| formula | space group | case | functional | remark | static relative permittivity |
|---|---|---|---|---|---|
| GaCsSe2 | C2/c, monoclinic | - | r2SCAN | - | 8.2 |
| Ga2Al2PAs3 | Fmm2 | - | r²SCAN+D4 | - | 11.3 |
| pyrite-type platinum dinitride | - | (001) in-plane biaxial strain of +1.6% | r2SCAN | - | 21.6 |
| SnSrO2 | Pmmn, orthorhombic | - | PBEsol | doubtful | 9.6 |
| Sn4S7Se | R3m | - | PBEsol | doubtful | 14.2 |
| Sc4Ca3O9 | R3, rhombohedral | - | r2SCAN | - | 17.5 |
| HgP2 | Pna21 | -0.75% uniaxial strain along [001] | r2SCAN | - | 15.5 |
| ScYNa2SeS3 | Pm, monoclinic | - | r2SCAN | - | 14.2 |